First-principles data

Fe2Co21B6(111) surface (Fm-3m) | the study of adsorption in BEEF-vdW (on RPBE's structures) | spread of the adsorption energy of O over BEEF-vdW's ensemble: 0.21 eV
Sc4Sb3Te (Cmmm), (010) surface | the study of adsorption in BEEF-vdW (on RPBE's structures) | spread of the adsorption energy of O over BEEF-vdW's ensemble: 0.41 eV
Y3Ge2(310) surface (P4/mbm) | the study of adsorption in BEEF-vdW (on RPBE's structures) | spread of the adsorption energy of O over BEEF-vdW's ensemble: 0.51 eV
Ti8C3N2 (C2/m), (221) surface | the study of adsorption in BEEF-vdW (on RPBE's structures) | spread of the adsorption energy of O over BEEF-vdW's ensemble: 0.49 eV
TiTaN(001) surface (P4/nmm) | the study of adsorption in BEEF-vdW (on RPBE's structures) | spread of the adsorption energy of O over BEEF-vdW's ensemble: 0.35 eV | spread of the adsorption energy of OH over BEEF-vdW's ensemble: 0.25 eV | spread of the adsorption energy of O less that of OH over BEEF-vdW's ensemble: 0.15 eV
tetragonal Fe2B (I4/mcm), (211) surface | the study of adsorption in BEEF-vdW (on RPBE's structures) | spread of the adsorption energy of O over BEEF-vdW's ensemble: 0.15 eV
Fe2Co3Ge(001) surface (Immm), slab: large | the study of adsorption in BEEF-vdW (on RPBE's structures) | spread of the adsorption energy of O over BEEF-vdW's ensemble: 0.20 eV
FeB(111) surface (Cmcm) | the study of adsorption in BEEF-vdW (on RPBE's structures) | spread of the adsorption energy of O over BEEF-vdW's ensemble: 0.25 eV
Sc3Te2Se2(001) surface (C2/m) | the study of adsorption in BEEF-vdW (on RPBE's structures) | spread of the adsorption energy of O over BEEF-vdW's ensemble: 0.53 eV
WAl4(11-1) surface (Cm), slab: large | the study of adsorption in BEEF-vdW (on RPBE's structures) | spread of the adsorption energy of O over BEEF-vdW's ensemble: 0.38 eV
Ti2GeSi3 (C2221), (131) surface | the study of adsorption in BEEF-vdW (on RPBE's structures) | spread of the adsorption energy of O over BEEF-vdW's ensemble: 0.26 eV
Mg3Zr5(011) surface (Pmm2), slab: large | the study of adsorption in BEEF-vdW (on RPBE's structures) | spread of the adsorption energy of O over BEEF-vdW's ensemble: 0.24 eV
TaGe2(11-21) surface (P6222) | the study of adsorption in BEEF-vdW (on RPBE's structures) | spread of the adsorption energy of O over BEEF-vdW's ensemble: 0.23 eV
Pd3Te2(110) surface (Cmcm) | the study of adsorption in BEEF-vdW (on RPBE's structures) | spread of the adsorption energy of O over BEEF-vdW's ensemble: 0.50 eV | spread of the adsorption energy of CO over BEEF-vdW's ensemble: 0.16 eV | spread of the adsorption energy of O less that of CO over BEEF-vdW's ensemble: 0.39 eV
Sc2NbB6(11-21) surface (P6/mmm) | the study of adsorption in BEEF-vdW (on RPBE's structures) | spread of the adsorption energy of O over BEEF-vdW's ensemble: 0.28 eV
Ta3GaC2(10-10) surface (P63/mmc) | the study of adsorption in BEEF-vdW (on RPBE's structures) | spread of the adsorption energy of O over BEEF-vdW's ensemble: 0.31 eV
A15 Zr3Sn(100) surface | the study of adsorption in BEEF-vdW (on RPBE's structures) | spread of the adsorption energy of O over BEEF-vdW's ensemble: 0.24 eV
cubic Laves phase ThIr2(100) surface | the study of adsorption in BEEF-vdW (on RPBE's structures) | spread of the adsorption energy of O over BEEF-vdW's ensemble: 0.53 eV | spread of the adsorption energy of CO over BEEF-vdW's ensemble: 0.19 eV | spread of the adsorption energy of O less that of CO over BEEF-vdW's ensemble: 0.49 eV
L12 Fe3Al (Pm-3m), (111) surface | the study of adsorption in BEEF-vdW (on RPBE's structures) | spread of the adsorption energy of O over BEEF-vdW's ensemble: 0.21 eV
Mg2Pt5Ge (Pbam), (201) surface | the study of adsorption in BEEF-vdW (on RPBE's structures) | spread of the adsorption energy of O over BEEF-vdW's ensemble: 0.22 eV | spread of the adsorption energy of CO over BEEF-vdW's ensemble: 0.17 eV | spread of the adsorption energy of O less that of CO over BEEF-vdW's ensemble: 0.34 eV
Pd2PbBi (Cm), (001) surface | the study of adsorption in BEEF-vdW (on RPBE's structures) | spread of the adsorption energy of O over BEEF-vdW's ensemble: 0.30 eV | spread of the adsorption energy of OOH over BEEF-vdW's ensemble: 0.34 eV | spread of the adsorption energy of O less that of OOH over BEEF-vdW's ensemble: 0.16 eV
LiTi4N5 (I4/m), (001) surface, slab: large | the study of adsorption in BEEF-vdW (on RPBE's structures) | spread of the adsorption energy of O over BEEF-vdW's ensemble: 0.38 eV
Mn3FeSi4 (R3), (10-11) surface | the study of adsorption in BEEF-vdW (on RPBE's structures) | spread of the adsorption energy of O over BEEF-vdW's ensemble: 0.22 eV
AgSbTe2 (R-3m), (10-14) surface | the study of adsorption in BEEF-vdW (on RPBE's structures) | spread of the adsorption energy of O over BEEF-vdW's ensemble: 0.20 eV